First-principles data

## ferroelectric o-phase (Pca21) Hf0.5Zr0.5O2 (001) layer between two grounded Ti-terminated TiN (111) contacts, 8 cation planes thick, ordered alloy, rock-salt TiN strained to fit the film, abrupt single-domain model, polarization counted from cubic fluorite, with Hf in place of all the outermost cations at its top interface, polarized toward the top interface
PBEsol on r2SCAN+rVV10 geometries results
remark: not checked against measurements; the reference film became distorted at an interface
Φn(top interface) − Φn(stoichiometric top interface): 0.56 eV